DFT results

Formula, Space group, System, Functional, Remark, Result
IrPt2, "P-3m1, #164", -, r²SCAN, -, cell volume per atom 14.9 A^3/atom
Sr5Bi2Te2, "Cmce, #64", "neutral tellurium vacancy (VTe), at the Te-rich extreme", r²SCAN+rVV10, -, E_form 4.52 eV
BiCuCl2F2, "C2/c, #15", -, HSE, -, calculated band gap 3.26 eV
Fe3Al3Si2, "P-1, #2", (10-1) face, r²SCAN, "on (10−1), N next to Al, H to Si", DFT-r2SCAN reaction barrier for NH3 dissociation from the adsorbed molecular precursor 0.85 eV; DFT-r2SCAN transition-state energy for bond cleavage in NH3 -0.37 eV
Na4Sb2O5, Cm, -, GGA-PBEsol, -, formation energy -1.45 eV atom⁻¹
Zr32N43, "P-1, #2", -, r²SCAN, -, net spin moment 0.00 μ_B/atom
K2TaNbTe4, "P-6m2, #187", -, HSE, -, "calculated smallest direct band-gap energy Eg,dir 0.90 eV; calculated fundamental gap including spin–orbit effects 0.62 eV"
Lu2SnS4, "P41212, #92", -, r²SCAN, -, "calculated smallest direct band-gap energy Eg,dir 1.78 eV"
Ag2SiTe3, "Cmc21, #36", (110) face, r²SCAN, -, surface formation energy 0.21 J/m²
GeSb4Te4, "P-3m1, #164", -, r²SCAN+D4, -, shear modulus G 23 GPa; E 57 GPa
CsLaRu4As4, P4/mmm, -, GGA-PBEsol, -, ρ 7.67 g/cm³; energy above the convex hull of competing phases -5 meV/atom; electronic density of states at the Fermi level N(EF) 0.42 per eV per atom
In3Al2P5, Imm2, -, HSE, -, net spin moment 0.00 μ_B/atom
NaAlTe2, I4/mcm, -, r²SCAN+rVV10, -, ρ 4.42 g/cm³; energy above the convex hull of competing phases -5 meV/atom; crystal binding energy relative to isolated atoms 3.28 eV atom⁻¹
SrPtSn, P-62m, (20-21) surface, GGA-PBEsol, -, surface formation energy 0.86 J/m²
CdBe4Te5, "Pmn21, #31", -, r²SCAN, -, shear modulus G 33 GPa; E 82 GPa
magnesium tantalate (MgTa2O6), "P321, #150", -, r²SCAN, -, formation energy -3.12 eV atom⁻¹